DFT results

crystal  system  method  remark  segregation energy from the same sort of site in bulk NiAl (negative if bound) (most stable site) [eV]
tungsten replacing nickel at a Σ5 (310)[001] symmetrical tilt boundary in CsCl-structured NiAl  GB solute coverage = 1.29 atoms nm⁻²  r²SCAN  not checked against measurements  -1.46